Calculations on the band of the symmetric N-H stretch of NH2 bonded to Si (the lower in wavenumber of 2 such; one mode per cell) at the reacting site after the step N-H* + MoO2Cl2 → N-MoO2Cl* + HCl on dimerized Si(100)-(2×1) slab with one Si–NH2 and one Si–H bond per dimer (all Si–NH2 on the same side of the row) (simulation cell of 1.2 nm²) with PBEsol (remark: the product may have lower forms) yield a harmonic frequency ω of 3375 cm⁻¹.

Calculations on the gas-phase reaction MeCpH → MeCp + H (MeCpH: 1-methylcyclopentadiene) with r2SCAN+rVV10//PBE0-D3(BJ) yield a heat of reaction, ΔH, at 298 K of 317.0 kJ/mol.

With r2SCAN+rVV10, we obtain for the reaction Hf-O + HCl → Hf-Cl + H-O of one molecule with one Hf-O bond in amorphous HfSiO4 (at one 1.95 Å bond picked for a low product, with the attacked Hf bonded to 6 O, and the leaving O to 2 Hf at an angle of 107° to the bond) (remark: a learned potential made the glass; other bonds change too; the molecule splits at another bond first; the attacked bond doesn't fully break) a ZPE correction to ΔE_rxn (relative to the separated gas molecule and glass) of 0.13 eV.

With optB88-vdW//rev-vdW-DF2, we obtain for the surface reaction RuO3(OH)_ads → RuO3_ads + OH_ads on RuAl(100), Al termination (remark: the same calculation in rev-vdW-DF2 missed its lab check) a transition-state energy relative to the adsorbed reactant of 0.33 eV.

With r²SCAN, we obtain for an O atom (bonded to 3 Ga and 1 Zn; to 2 Ga and 1 Zn without the defect; 2.46 Å from the defect) at an O vacancy holding one H (charge -1; as H on metal; the missing O was bonded to 2 Ga and 1 Zn; nearest metals Ga at 1.4 Å, Zn at 1.5 Å, Ga at 2.1 Å, Zn at 3.1 Å and Ga at 3.3 Å) in gallium zinc oxide (amorphous, 2 Ga per 1 Zn) (remark: not checked against measurements; a learned potential made the glass; metals trap two of the electrons, and in HSE06 such forms are almost never as stable as charge +1; without the cell's charged background, about 0.2 eV higher per unit of positive charge; with the core hole its sign may differ) an initial-state oxygen 1s core-electron binding energy minus its mean value in the film without defects of -0.51 eV and a ΔEB(O 1s, initial state) with respect to the same site in the defect-free cell of -0.25 eV.

Calculations on ZrO2 in the tetragonal P42/nmc structure with La replacing 6.25% of the cations, charge-balanced by vacancies on 1.56% of the O sites (Zr30La2O63 SQS supercell, one configuration, matched to the polar phase's (111) plane at -3% biaxial strain, own lowest-energy orientation) with r²SCAN (remark: the same calculation in r2SCAN+rVV10 missed its lab check; the tetragonal cell is distorted, and is tetragonal only on average; functionals disagree widely) yield a mean static dielectric constant at fixed strain of 34.8, a static permittivity normal to the film at fixed strain, with its fourfold axis at about 55° to the film's normal of 38.8, a lowest principal static κ at fixed strain of 18.3, an intermediate principal component of the static permittivity tensor (clamped) of 34.2 and a largest eigenvalue of the static dielectric tensor at fixed strain of 51.9.

Calculations on the gas-phase dissociation Ir(hfac)(C2H4)2 → Ir(hfac)(C2H4) + C2H4 (hfac: hexafluoroacetylacetonato) with B2GP-PLYP-D3(BJ)//ωB97X-D3(BJ) (remark: not checked against measurements) yield a bond cleavage energy at 0 K of 2.58 eV.

With r²SCAN, we obtain for an O atom (bonded to 3 In and 1 Zn; 3.06 Å from the defect) at an O vacancy holding one H (charge -1; as H on metal; the missing O was bonded to 3 In and 1 Ga; nearest metals Ga at 1.7 Å, In at 2.4 Å, In at 2.6 Å, In at 2.9 Å and In at 3.4 Å) in a-In–Ga–Zn–O with cation ratio In:Ga:Zn = 3:1:1 (remark: not checked against measurements; a learned potential made the glass; it may ionize in a larger cell; metals trap two of the electrons, and in HSE06 such forms are almost never as stable as charge +1; includes a lasting rearrangement of the glass; without the cell's charged background, about 0.2 eV higher per unit of positive charge; with the core hole its sign may differ) an initial-state oxygen 1s core-electron binding energy minus its mean value in the film without defects of -0.32 eV and a ΔEB(O 1s, initial state) with respect to the same site in the defect-free cell of 0.00 eV.

Calculations on TiO2:La (rutile, 2 La_Ti + 1 V_O in 16 f.u.) (lowest-energy config. found, stress σ = 0, s.g. P1) with r2SCAN+rVV10 (remark: not checked against measurements; the rutile cell is partly reconstructed; the rutile cell can't hold a distortion that may lower it) yield an average Ti–ligand bond length of 1.918 Å, a shortest nearest-neighbour bond length at Ti sites of 1.778 Å, a Ti effective coordination number of 5.1, a max. Ti displacement from ideal site of 0.62 Å, an average La–ligand bond length of 2.382 Å and a shortest nearest-neighbour bond length at La sites of 2.295 Å.

With LAK on r2SCAN geometries, we obtain for an O atom (bonded to 3 In and 1 Zn; 3.56 Å from the defect) at interstitial H (charge +1; as a hydroxyl; nearest metals In at 2.5 Å, In at 2.5 Å, In at 3.0 Å, In at 3.0 Å and In at 3.0 Å) in a-In–Ga–Zn–O with cation ratio In:Ga:Zn = 5:1:3 (remark: such values missed their lab check; a learned potential made the glass) a ¹⁷O C_Q of 2.52 MHz.

With HSEsol, we obtain for the Fe_Ga defect in α-GaN (most stable geometry for each charge state) (remark: not checked against measurements) an Ω_rel at q = 0 of 0.9 Å³, a rate of change of formation energy with (001) in-plane biaxial tensile strain at charge 0 of -22 meV/% and a strain coefficient of the formation energy for uniaxial stress along [100], tension positive, charge state q = 0 of -7 meV/%.

With r²SCAN, we obtain for an O atom (bonded to 4 Ga; 2.96 Å from the defect) at interstitial H (charge -1; as a hydroxyl; nearest metals Ga at 2.4 Å, Ga at 2.4 Å, Ga at 2.5 Å, Ga at 2.8 Å and Ga at 3.2 Å) in amorphous form of Ga2O3 (remark: such values missed their lab check; a learned potential made the glass; metals trap two of the electrons, and in HSE06 such forms are almost never as stable as charge +1; includes a lasting rearrangement of the glass) a ¹⁷O C_Q of -2.31 MHz and an asymmetry ηQ of the quadrupole coupling tensor of 0.76.